DFT results

[r²SCAN] amorphous In-Ga-Zn oxide (In:Ga:Zn = 3:2:1), Ga atom (with a share of the trapped electrons; neighbours O at 1.86, 1.89 and 1.95 Å; nearest metal Zn at 2.71 Å; 1.67 Å from the defect) at an O vacancy (charge 0; the missing O was bonded to 2 In, 1 Ga and 1 Zn; nearest metals Zn at 1.5 Å, Ga at 1.7 Å, In at 2.2 Å, In at 2.7 Å and In at 3.2 Å) (remark: such values missed their lab check; a learned potential made the glass; the sign means little, as η is near 1): NQCC C_Q for Ga-71 = 12.5 MHz, asymmetry ηQ of the quadrupole coupling tensor = 0.91
[LAK on r2SCAN geometries] amorphous In-Ga-O with In:Ga = 1:1, Ga atom (bonded to 4 O; 3.25 Å from the defect) at interstitial H (charge -1; as H on metal; nearest metals In at 1.8 Å, Ga at 2.9 Å, Ga at 3.0 Å, Ga at 3.2 Å and Ga at 3.3 Å) (remark: such values missed their lab check; a learned potential made the glass; usually not the lowest form at this charge): NQCC C_Q for Ga-71 = 24.0 MHz
[r2SCAN with semicore states] amorphous In-Ga-O with In:Ga = 1:5, Ga atom (bonded to 4 O at 1.82 to 1.94 Å), defect-free, melt-quenched sample 8 (remark: such values missed their lab check; a learned potential made the glass): NQCC C_Q for Ga-71 = 16.2 MHz
[HSE06 on r2SCAN geometries] amorphous Ga-Zn oxide (Ga:Zn = 5:1), Ga atom (bonded to 4 O; 2.09 Å from the defect) at an O vacancy with one H 4.0 Å away (charge +1; as H on metal; the missing O was bonded to 3 Ga; the metals nearest to the vacant site are Ga at 1.7 Å, Ga at 2.1 Å, Ga at 2.4 Å, Ga at 3.0 Å and Ga at 3.4 Å) (remark: such values missed their lab check; a learned potential made the glass; includes a lasting rearrangement of the glass): NQCC C_Q for Ga-71 = 17.5 MHz
[r²SCAN] amorphous 2:1:3 indium-gallium-zinc oxide, Ga atom (bonded to 4 O; 2.97 Å from the defect) at an O vacancy holding one H (charge +1; as H on metal; the missing O was bonded to 2 In and 1 Ga; nearest metals In at 2.1 Å, In at 2.3 Å, Ga at 2.7 Å, Zn at 3.0 Å and Ga at 3.2 Å) (remark: such values missed their lab check; a learned potential made the glass; includes a lasting rearrangement of the glass): NQCC C_Q for Ga-71 = 10.5 MHz, asymmetry ηQ of the quadrupole coupling tensor = 0.30
[r2SCAN with semicore states] amorphous Ga-Zn-O with Ga:Zn = 2:1, Ga atom (bonded to 4 O at 1.78 to 1.90 Å) (the higher in coupling of 2 such), defect-free, melt-quenched sample 7 (remark: such values missed their lab check; a learned potential made the glass; the sign means little, as η is near 1): NQCC C_Q for Ga-71 = 33.5 MHz
[LAK on r2SCAN geometries] amorphous 3:1:1 indium-gallium-zinc oxide, Ga atom (bonded to 4 O; 3.14 Å from the defect) at interstitial H (charge -1; as H on metal; nearest metals Zn at 1.7 Å, In at 1.8 Å, Zn at 2.8 Å, Ga at 3.1 Å and In at 3.2 Å) (remark: such values missed their lab check; a learned potential made the glass; usually not the lowest form at this charge): NQCC C_Q for Ga-71 = 15.0 MHz
[LAK on r2SCAN geometries] amorphous 2:3:1 indium-gallium-zinc oxide, Ga atom (bonded to 5 O; 3.79 Å from the defect) at interstitial H (charge -1; as H on metal; nearest metals Ga at 1.6 Å, In at 1.9 Å, Ga at 2.9 Å, In at 3.3 Å and Ga at 3.4 Å) (remark: such values missed their lab check; a learned potential made the glass; usually not the lowest form at this charge; includes a lasting rearrangement of the glass): NQCC C_Q for Ga-71 = -9.3 MHz
[LAK on r2SCAN geometries] amorphous 1:4:1 indium-gallium-zinc oxide, Ga atom (bonded to 4 O; 3.98 Å from the defect) at an O vacancy holding one H (charge +1; as H on metal; the missing O was bonded to 1 In, 1 Ga and 1 Zn; nearest metals Ga at 1.9 Å, In at 2.1 Å, Zn at 2.2 Å, Ga at 3.5 Å and Zn at 3.6 Å) (remark: such values missed their lab check; a learned potential made the glass): NQCC C_Q for Ga-71 = -12.5 MHz
[LAK on r2SCAN geometries] amorphous In-Ga-O with In:Ga = 1:2, Ga atom (with a share of the trapped electrons; neighbours O at 1.85, 1.92 and 1.92 Å; nearest metal In at 2.57 Å; 5.11 Å from the defect) at an O vacancy holding one H (charge -1; as H on metal; the missing O was bonded to 1 In and 3 Ga; nearest metals Ga at 1.4 Å, Ga at 2.0 Å, Ga at 2.3 Å, In at 3.1 Å and Ga at 3.3 Å) (remark: such values missed their lab check; a learned potential made the glass; metals trap two of the electrons, and in HSE06 such forms are almost never as stable as charge +1): NQCC C_Q for Ga-71 = -24.9 MHz, asymmetry ηQ of the quadrupole coupling tensor = 0.09
[LAK on r2SCAN geometries] amorphous 1:3:6 indium-gallium-zinc oxide, Ga atom (bonded to 4 O; 2.76 Å from the defect) at interstitial H (charge +1; as a hydroxyl; nearest metals Zn at 2.4 Å, Zn at 2.4 Å, Zn at 2.6 Å, Ga at 2.8 Å and Zn at 2.8 Å) (remark: such values missed their lab check; a learned potential made the glass; includes a lasting rearrangement of the glass): NQCC C_Q for Ga-71 = -8.1 MHz
[LAK on r2SCAN geometries] amorphous In-Ga oxide (In:Ga = 2:1), Ga atom (bonded to 5 O at 1.89 to 2.00 Å), defect-free, quenched sample 3 (remark: such values missed their lab check; a learned potential made the glass): NQCC C_Q for Ga-71 = 15.2 MHz